- CC(CF3)O(a) → CF3CO(a) + C(a) on the iridium (100) surface: RPBE//rev-vdW-DF2 activation barrier relative to the adsorbed reactant 0.83 eV
- conversion of Ru(acac)2(CO)2* to co-adsorbed Ru(acac)(CO)2* and acac* on Ru(0001) covered beforehand with 3.8 NH per nm², 1.59 nm² cell, acac: acetylacetonate: rev-vdW-DF2 (remark: this method missed its lab check on clean surfaces' barriers; DFT didn't follow the whole path) activation barrier relative to the adsorbed reactant 0.69 eV
- Rh(acac)3 → Rh(acac)2 + acac (reactant and products adsorbed on Rh(100)), acac: acetylacetonate: r2SCAN+rVV10//rev-vdW-DF2 (remark: the same calculation in rev-vdW-DF2 missed its lab check; DFT didn't follow the whole path) activation barrier relative to the adsorbed reactant 0.64 eV, transition-state energy relative to the gas-phase reactant -3.07 eV